Simulation summary

With the learned potential PET-OMATPES, at its own relaxed structure and not DFT's, we obtain for Ni<sub>7</sub>Ti<sub>4</sub>Zr<sub>2</sub> (R-3m) a MLIP-relaxed volume of 13.64 Å^3/atom, a formation energy from geometry optimization with a machine learning interatomic potential alone of -0.357 eV per atom and a MLIP E<sub>hull</sub> (MLIP-relaxed structure) of 71 meV atom⁻¹.
Calculations on Ca3Zn3Sb4 (I-43d) with a learned potential, which relaxed it where DFT didn't yield a MLIP-relaxed volume of 24.08 Å^3/atom, a formation energy from geometry optimization with a machine learning interatomic potential alone of -0.666 eV per atom and a MLIP E<sub>hull</sub> (MLIP-relaxed structure) of 74 meV atom⁻¹.
With the learned potential PET-OMATPES, at its own relaxed structure and not DFT's, we obtain for CrCa<sub>2</sub>O<sub>4</sub> (Fd-3m) a MLIP-relaxed volume of 13.15 Å^3/atom, a formation energy from geometry optimization with a machine learning interatomic potential alone of -2.706 eV per atom and a MLIP E<sub>hull</sub> (MLIP-relaxed structure) of 158 meV atom⁻¹.
Calculations on TaFeCoGe (F-43m) with a learned potential, which relaxed it where DFT didn't yield a MLIP-relaxed volume of 12.89 Å^3/atom, a formation energy from geometry optimization with a machine learning interatomic potential alone of -0.211 eV per atom and a MLIP E<sub>hull</sub> (MLIP-relaxed structure) of 145 meV atom⁻¹.
With the learned potential PET-MAD, at its own relaxed structure and not DFT's, we obtain for TaThLaO<sub>6</sub> (Cc) a MLIP-relaxed volume of 14.08 Å^3/atom, a formation energy from geometry optimization with a machine learning interatomic potential alone of -3.729 eV per atom and a MLIP E<sub>hull</sub> (MLIP-relaxed structure) of 10 meV atom⁻¹.
Calculations on FeLaNaO<sub>3</sub>Cl (P4/nmm) with the learned potential PET-OMATPES, at its own relaxed structure and not DFT's yield a MLIP-relaxed volume of 14.85 Å^3/atom, a formation energy from geometry optimization with a machine learning interatomic potential alone of -2.448 eV per atom and a MLIP E<sub>hull</sub> (MLIP-relaxed structure) of 100 meV atom⁻¹.
With the learned potential PET-OMATPES, at its own relaxed structure and not DFT's, we obtain for BiTlNi (I4/mmm) a MLIP-relaxed volume of 24.52 Å^3/atom, a formation energy from geometry optimization with a machine learning interatomic potential alone of 0.121 eV per atom and a MLIP E<sub>hull</sub> (MLIP-relaxed structure) of 142 meV atom⁻¹.
Calculations on CaCl<sub>2</sub>O<sub>8</sub> (C2/c) with a learned potential, which relaxed it where DFT didn't yield a MLIP-relaxed volume of 13.29 Å^3/atom, a formation energy from geometry optimization with a machine learning interatomic potential alone of -0.688 eV per atom and a MLIP E<sub>hull</sub> (MLIP-relaxed structure) of 111 meV atom⁻¹.
Calculations on CrSrTeO<sub>6</sub> (P312) with a learned potential, which relaxed it where DFT didn't yield a MLIP-relaxed volume of 13.33 Å^3/atom, a formation energy from geometry optimization with a machine learning interatomic potential alone of -2.045 eV per atom and a MLIP E<sub>hull</sub> (MLIP-relaxed structure) of 36 meV atom⁻¹.
With the learned potential PET-MAD, at its own relaxed structure and not DFT's, we obtain for Li3PdSi (P213) a MLIP-relaxed volume of 14.36 Å^3/atom, a formation energy from geometry optimization with a machine learning interatomic potential alone of -0.483 eV per atom and a MLIP E<sub>hull</sub> (MLIP-relaxed structure) of -17 meV atom⁻¹.
With a learned potential, which relaxed it where DFT didn't, we obtain for BeCN<sub>2</sub> (Cm) a MLIP-relaxed volume of 11.04 Å^3/atom, a formation energy from geometry optimization with a machine learning interatomic potential alone of -0.417 eV per atom and a MLIP E<sub>hull</sub> (MLIP-relaxed structure) of 126 meV atom⁻¹.
With a learned potential, which relaxed it where DFT didn't, we obtain for dialuminum triselenide (Pnma) a MLIP-relaxed volume of 24.69 Å^3/atom, a formation energy from geometry optimization with a machine learning interatomic potential alone of -1.015 eV per atom and a MLIP E<sub>hull</sub> (MLIP-relaxed structure) of 47 meV atom⁻¹.
With a learned potential, which relaxed it where DFT didn't, we obtain for MgNb3O6 (Immm) a MLIP-relaxed volume of 11.42 Å^3/atom, a formation energy from geometry optimization with a machine learning interatomic potential alone of -2.706 eV per atom and a MLIP E<sub>hull</sub> (MLIP-relaxed structure) of 68 meV atom⁻¹.
Calculations on BeTiC (P6<sub>3</sub>/mmc) with a learned potential, which relaxed it where DFT didn't yield a MLIP-relaxed volume of 8.58 Å^3/atom, a formation energy from geometry optimization with a machine learning interatomic potential alone of -0.600 eV per atom and a MLIP E<sub>hull</sub> (MLIP-relaxed structure) of 35 meV atom⁻¹.
Calculations on Li3VS4 (Fdd2) with a learned potential, which relaxed it where DFT didn't yield a MLIP-relaxed volume of 19.77 Å^3/atom, a formation energy from geometry optimization with a machine learning interatomic potential alone of -1.132 eV per atom and a MLIP E<sub>hull</sub> (MLIP-relaxed structure) of 122 meV atom⁻¹.
With the learned potential PET-OMATPES, at its own relaxed structure and not DFT's, we obtain for ThVF6 (Fm-3m) a MLIP-relaxed volume of 19.82 Å^3/atom, a formation energy from geometry optimization with a machine learning interatomic potential alone of -3.829 eV per atom and a MLIP E<sub>hull</sub> (MLIP-relaxed structure) of 90 meV atom⁻¹.
With a learned potential, which relaxed it where DFT didn't, we obtain for PtFeLi<sub>3</sub>O<sub>5</sub> (P2<sub>1</sub>/m) a MLIP-relaxed volume of 9.18 Å^3/atom, a formation energy from geometry optimization with a machine learning interatomic potential alone of -1.671 eV per atom and a MLIP E<sub>hull</sub> (MLIP-relaxed structure) of 49 meV atom⁻¹.
With a learned potential, which relaxed it where DFT didn't, we obtain for Fe<sub>3</sub>CoO<sub>6</sub> (C2) a MLIP-relaxed volume of 10.65 Å^3/atom, a formation energy from geometry optimization with a machine learning interatomic potential alone of -1.555 eV per atom and a MLIP E<sub>hull</sub> (MLIP-relaxed structure) of 91 meV atom⁻¹.
Calculations on Ca2Rh2CdSn2 (C2/m) with a learned potential, which relaxed it where DFT didn't yield a MLIP-relaxed volume of 23.04 Å^3/atom, a formation energy from geometry optimization with a machine learning interatomic potential alone of -0.431 eV per atom and a MLIP E<sub>hull</sub> (MLIP-relaxed structure) of 190 meV atom⁻¹.
With the learned potential PET-OMATPES, at its own relaxed structure and not DFT's, we obtain for Co<sub>8</sub>Tl<sub>3</sub>S<sub>8</sub> (I4/mmm) a MLIP-relaxed volume of 17.73 Å^3/atom, a formation energy from geometry optimization with a machine learning interatomic potential alone of -0.371 eV per atom and a MLIP E<sub>hull</sub> (MLIP-relaxed structure) of 57 meV atom⁻¹.
With the learned potential PET-OMATPES, at its own relaxed structure and not DFT's, we obtain for Gd<sub>3</sub>Cl<sub>5</sub>F (Cm) a MLIP-relaxed volume of 26.64 Å^3/atom, a formation energy from geometry optimization with a machine learning interatomic potential alone of -2.523 eV per atom and a MLIP E<sub>hull</sub> (MLIP-relaxed structure) of 78 meV atom⁻¹.
Calculations on Fe<sub>5</sub>Ni<sub>2</sub>Mg<sub>5</sub>O<sub>7</sub> (P4/mmm) with a learned potential, which relaxed it where DFT didn't yield a MLIP-relaxed volume of 9.91 Å^3/atom, a formation energy from geometry optimization with a machine learning interatomic potential alone of -1.902 eV per atom and a MLIP E<sub>hull</sub> (MLIP-relaxed structure) of 72 meV atom⁻¹.
Calculations on Hf3Mo2Ir3 (P63/mcm) with a learned potential, which relaxed it where DFT didn't yield a MLIP-relaxed volume of 17.26 Å^3/atom, a formation energy from geometry optimization with a machine learning interatomic potential alone of -0.610 eV per atom and a MLIP E<sub>hull</sub> (MLIP-relaxed structure) of 130 meV atom⁻¹.
Calculations on NaEuAu5Ge3 (P4/nmm) with the learned potential PET-OMATPES, at its own relaxed structure and not DFT's yield a MLIP-relaxed volume of 21.27 Å^3/atom, a formation energy from geometry optimization with a machine learning interatomic potential alone of -0.358 eV per atom and a MLIP E<sub>hull</sub> (MLIP-relaxed structure) of 49 meV atom⁻¹.
Calculations on Al<sub>2</sub>Ir<sub>3</sub>Ti<sub>3</sub> (P6<sub>3</sub>/mcm) with a learned potential, which relaxed it where DFT didn't yield a MLIP-relaxed volume of 15.17 Å^3/atom, a formation energy from geometry optimization with a machine learning interatomic potential alone of -0.755 eV per atom and a MLIP E<sub>hull</sub> (MLIP-relaxed structure) of 143 meV atom⁻¹.
With a learned potential, which relaxed it where DFT didn't, we obtain for BaAgClO<sub>2</sub> (Cmcm) a MLIP-relaxed volume of 21.12 Å^3/atom, a formation energy from geometry optimization with a machine learning interatomic potential alone of -1.518 eV per atom and a MLIP E<sub>hull</sub> (MLIP-relaxed structure) of 84 meV atom⁻¹.
With a learned potential, which relaxed it where DFT didn't, we obtain for Ni<sub>3</sub>Ta<sub>3</sub>BP<sub>2</sub> (P-62m) a MLIP-relaxed volume of 12.22 Å^3/atom, a formation energy from geometry optimization with a machine learning interatomic potential alone of -0.621 eV per atom and a MLIP E<sub>hull</sub> (MLIP-relaxed structure) of 153 meV atom⁻¹.
With the learned potential PET-MAD, at its own relaxed structure and not DFT's, we obtain for CaCuAc2O6 (P21/c) a MLIP-relaxed volume of 13.78 Å^3/atom, a formation energy from geometry optimization with a machine learning interatomic potential alone of -2.609 eV per atom and a MLIP E<sub>hull</sub> (MLIP-relaxed structure) of 114 meV atom⁻¹.
With a learned potential, which relaxed it where DFT didn't, we obtain for BaBe4NiN4 (P4/mcc) a MLIP-relaxed volume of 13.40 Å^3/atom, a formation energy from geometry optimization with a machine learning interatomic potential alone of -0.817 eV per atom and a MLIP E<sub>hull</sub> (MLIP-relaxed structure) of 162 meV atom⁻¹.
Calculations on MgVGe (P4/nmm) with a learned potential, which relaxed it where DFT didn't yield a MLIP-relaxed volume of 16.79 Å^3/atom, a formation energy from geometry optimization with a machine learning interatomic potential alone of -0.281 eV per atom and a MLIP E<sub>hull</sub> (MLIP-relaxed structure) of 84 meV atom⁻¹.
Calculations on sodium wolframate (I-42m) with a learned potential, which relaxed it where DFT didn't yield a MLIP-relaxed volume of 18.73 Å^3/atom, a formation energy from geometry optimization with a machine learning interatomic potential alone of -2.221 eV per atom and a MLIP E<sub>hull</sub> (MLIP-relaxed structure) of 86 meV atom⁻¹.
Calculations on Hg<sub>3</sub>Pd<sub>2</sub>Cs (P6/mmm) with the learned potential PET-MAD, at its own relaxed structure and not DFT's yield a MLIP-relaxed volume of 26.18 Å^3/atom, a formation energy from geometry optimization with a machine learning interatomic potential alone of -0.263 eV per atom and a MLIP E<sub>hull</sub> (MLIP-relaxed structure) of 39 meV atom⁻¹.